DFT results

According to r2SCAN+rVV10, Ti2WO7 in P2/c has a calculated minimum direct energy gap of 2.37 eV. According to HSE, PdS2O7 in P-4n2 has a calculated minimum direct energy gap of 1.58 eV and a calculated E_g (with SOC) of 1.51 eV. According to HSE, GeSi in Pmma has a calculated minimum direct energy gap of 1.13 eV. At the r²SCAN level, ZnHfMoO6 in P312 shows a calculated minimum direct energy gap of 2.28 eV. At the r²SCAN level, LaZr3N5 in Cmcm shows a calculated minimum direct energy gap of 0.80 eV. At the HSE level, Li2Sc3AsS4 in R-3m shows a calculated minimum direct energy gap of 2.03 eV. At the HSE level, Be23Si5N22 in Pmm2 shows a calculated minimum direct energy gap of 4.13 eV. According to r²SCAN, TbTiVN4 in Pna21 (remark: 4f levels left out) has a calculated minimum direct energy gap of 2.07 eV. According to HSE, AuIrO2 in R-3m has a calculated minimum direct energy gap of 2.87 eV. At the r²SCAN level, BaFe2N2 in Ibam shows a calculated minimum direct energy gap of 0.58 eV and a calculated E_g (with SOC) of 0.55 eV. At the r²SCAN level, Na10Ni7Al12O36 in C2/m shows a calculated minimum direct energy gap of 1.55 eV. According to r²SCAN, BaBi in P-62m has a calculated minimum direct energy gap of 0.59 eV.